First-principles data

| Formula | Case | Theory | Remark | Result |
|---|---|---|---|---|
| an isolated pair of neutral Ar and V atoms | lowest electronic state found, classical scattering by the repulsive part of the potential, by centre-of-mass energy | scalar-relativistic r²SCAN | not checked against measurements | cross section for momentum transfer at an energy of 100 eV 3.37 Å²; cross section for momentum transfer at an energy of 300 eV 1.92 Å²; cross section for momentum transfer at an energy of 1000 eV 0.942 Å²; cross section for momentum transfer at an energy of 3000 eV 0.429 Å² |
| an isolated pair of neutral Ge and Sr atoms | lowest electronic state found, classical scattering by the repulsive part of the potential, by centre-of-mass energy | scalar-relativistic PBE0 | not checked against measurements | cross section for momentum transfer at an energy of 100 eV 4.43 Å²; cross section for momentum transfer at an energy of 300 eV 2.67 Å²; cross section for momentum transfer at an energy of 1000 eV 1.43 Å²; cross section for momentum transfer at an energy of 3000 eV 0.756 Å² |
| neutral H atom interacting with a neutral Sb atom in vacuum | CM-frame energies, classical scattering off the repulsive wall of the lowest electronic state found | scalar-relativistic ωB97M-V | not checked against measurements | cross section for momentum transfer at an energy of 100 eV 1.18 Å²; cross section for momentum transfer at an energy of 300 eV 0.550 Å²; cross section for momentum transfer at an energy of 1000 eV 0.204 Å²; cross section for momentum transfer at an energy of 3000 eV 0.0654 Å² |
| neutral Ar atom interacting with a neutral Kr atom in vacuum | CM-frame energies, classical scattering off the repulsive wall of the lowest electronic state found | scalar-relativistic MP2 | the same calculation in r2SCAN missed its lab check on noble gases' repulsion below 80 eV | cross section for momentum transfer at an energy of 100 eV 4.45 Å²; cross section for momentum transfer at an energy of 300 eV 2.50 Å²; cross section for momentum transfer at an energy of 1000 eV 1.17 Å² |